First-principles data

BiIn [Immm, no. 71]
functional: PBEsol
density of states N(E) averaged over approximately E_F ± 0.2 eV: 0.442 states/eV per atom
Fermi-surface average of v_F: 11.53 10⁵ m/s

NbMoN₂ [P6̄m2, no. 187], uniaxial strain ∥ [0001]: +1.6%
functional: revPBE
density of states N(E) averaged over approximately E_F ± 0.2 eV: 0.509 states/eV per atom
Fermi-surface average of v_F: 3.587 10⁵ m/s

WNbAsP₃ [Cm, no. 8]
functional: PBEsol
density of states N(E) averaged over approximately E_F ± 0.2 eV: 0.401 states/eV per atom

ZrPtSi2 [Pmc21]
functional: PBEsol
density of states N(E) averaged over approximately E_F ± 0.2 eV: 0.497 states/eV per atom

Pd5InAs [P4/mmm]
functional: LDA
density of states N(E) averaged over approximately E_F ± 0.2 eV: 0.150 states/eV per atom

CuGaAsCl [R3m]
functional: PBE+D3(BJ)
density of states N(E) averaged over approximately E_F ± 0.2 eV: 0.260 states/eV per atom

ReSeTe, two-dimensional crystal
functional: LDA
density of states N(E) averaged over approximately E_F ± 0.2 eV: 1.133 states/eV per atom

Al₅Rh₄Co [P4/m, no. 83], at p = 5 GPa
functional: PBEsol
density of states N(E) averaged over approximately E_F ± 0.2 eV: 0.287 states/eV per atom

AuO₂ [Cmcm, no. 63], under biaxial strain of +3% in the (001) plane, other dimensions fixed
functional: LDA
density of states N(E) averaged over approximately E_F ± 0.2 eV: 0.772 states/eV per atom

IrAs [P63/mmc], on the lattice of CoAs
functional: r2SCAN
density of states N(E) averaged over approximately E_F ± 0.2 eV: 0.383 states/eV per atom
Fermi-surface average of v_F: 8.919 10⁵ m/s

NbTaN₂ [P3m1, no. 156]
functional: PBE
density of states N(E) averaged over approximately E_F ± 0.2 eV: 0.249 states/eV per atom

SrN₂ [I4/mmm, no. 139], at the lattice parameters of CaN₂
functional: rev-vdW-DF2
density of states N(E) averaged over approximately E_F ± 0.2 eV: 0.430 states/eV per atom
Fermi-surface average of v_F: 6.053 10⁵ m/s

SnZrS2 [R-3m], at 1 GPa
functional: LDA
density of states N(E) averaged over approximately E_F ± 0.2 eV: 0.544 states/eV per atom
Fermi-surface average of v_F: 5.659 10⁵ m/s

PtCoO2 [R-3m]
functional: r²SCAN+rVV10
remark: doubtful
density of states N(E) averaged over approximately E_F ± 0.2 eV: 0.125 states/eV per atom

PbMg₂SbBr₃ [P4/mmm, no. 123]
functional: PBE
density of states N(E) averaged over approximately E_F ± 0.2 eV: 0.132 states/eV per atom

fcc Au
functional: PBEsol
density of states N(E) averaged over approximately E_F ± 0.2 eV: 0.285 states/eV per atom
Fermi-surface average of v_F: 13.34 10⁵ m/s
modulus of rigidity (Hill average): 23.61 GPa
VRH Young's modulus: 67.78 GPa
elastic tensor component C11: 192.4 GPa
elastic tensor component C12: 166.1 GPa
experiment: shear modulus 27 GPa (fcc), Young's modulus 78.5 GPa (fcc), C11 186 GPa (fcc, single crystal, 298 K), C12 157 GPa (fcc)